Calculated properties

* GaKSiS4 in I-4, #82, ordered I-4 structure with 33% unlike-atom pairs: PBEsol formation energy -0.8 eV/atom